Simulation summary

formula  symmetry  system  theory  remark  ΔEf [eV]
K2PbZrTe4  P2/m  neutral Pb-site vacancy (VPb), 32-atom supercell, elemental reference states  r2SCAN+rVV10  doubtful  2.66
ScIn2S4  Imma  neutral Cu interstitial (Cu_i), 28-atom supercell, elemental reference states  PBEsol  -  0.12